First-principles data

Within r2SCAN ΔSCF on r2SCAN+rVV10 geometries, an F atom (bonded to Ta) of intact adsorbed TaF5 on clean (100) surface of TiN (coverage 0.86 per nm²) (remark: not checked against measurements) is found to have a ΔEB(F 1s) + Φ(adsorbate-free surface), relative to the average over 5 F bonded to Ta in gaseous TaF5 of -5.48 eV, an initial-state part of the F 1s shift (relative to F bonded to Ta in gaseous TaF5, a mean over 5 such atoms, after adding the adsorbate-free surface's work function) of -2.87 eV and a final-state (screening) part of the F 1s shift (relative to F bonded to Ta in gaseous TaF5, a mean over 5 such atoms, after adding the adsorbate-free surface's work function) of -2.61 eV.
Within PBEsol ΔSCF on r2SCAN+rVV10 geometries, an F atom (in F4Ta; bonded to Ta; one of 2 alike) of reacted TaF5 (split into F4Ta (on Hf and O) and F (on Hf)) on clean monoclinic HfO2(-111) surface (coverage 0.76 per nm²) (remark: not checked against measurements; other products may be lower) is found to have a F 1s BE shift from the 5-atom average of F bonded to Ta in gas-phase TaF5 of -3.08 eV.